* monoclinic AgCu<sub>5</sub>Sn<sub>2</sub> [Pm], +1% (001) biaxial strain: DFT (PBE) density of states within about 0.2 eV of the Fermi level 0.269 states/eV per atom
* rhombohedral SnHgSeTe [R3m]: rVV10 volume 28.9 Å³/atom
* brookite titanium(IV) oxide [Pbca], -4.5% (001) biaxial strain: DFT-LDA calculated band gap 2.13 eV [measured: unstrained TiO2 (brookite, Pbca): band gap 3.0 eV]
* CdHgZn2S4 [Cm], -1% biaxial strain in the (100) plane: DFT (PBE) electron effective mass 0.12 m_e
* L12 ScAl3 [Pm-3m], on the lattice of ScGa3: DFT (PBEsol) density of states within about 0.2 eV of the Fermi level 0.308 states/eV per atom
* monoclinic LiCoF<sub>4</sub> [P2<sub>1</sub>/c], under uniaxial strain of +1% in the [100] direction: RPBE (remark: not the ground state) magnetic moment 0.67 μB/atom
* cubic SrTiO3 [Pm-3m], started as Pmmm: DFT (r2SCAN) (remark: doubtful: it includes the strain energy of another functional's geometry) energy relative to the Pm-3m structure 0.01 meV/atom
* hexagonal Mn<sub>2</sub>PI [P-6m2]: PET-OMat-S (machine-learned potential) (remark: not the ground state) formation energy -0.07 eV/atom